DFT results

- Cl-covered Ge(001)-2×1, reaction Ge2H6(g) + Cl* → GeH3* + GeH3Cl(g) (exchange with a surface group; the two bonds swap partners) at a surface Ge atom, 2.56 nm² cell: r²SCAN+rVV10 (remark: not checked against measurements; a higher saddle may lie on the way; the saddle covers only a later part of the step) E_a from the adsorbed state 1.94 eV, relative energy of the transition state (zero = separated reactants) 1.70 eV, ΔE‡_overall, largest rise from any state to a subsequent one, desorption step included 1.94 eV
- amorphous SiO2 with 4.1 OH per nm², reaction O-H* + O-VOCl2* → (O)2VOCl* + HCl (later ligand exchange; following O-H* + VOCl3 → O-VOCl2* + HCl; the grafted V is bonded to one O of the surface), 1.45 nm² cell: ωB97M-V//r²SCAN+rVV10 (remark: r2SCAN+rVV10 missed its lab check on barriers; one patch of a glass that a learned potential made) activation energy from the start of the reaction path 0.83 eV, reverse barrier height with respect to the products in their adsorbed state 0.44 eV, ΔE‡_overall, largest rise from any state to a subsequent one, desorption step included 0.83 eV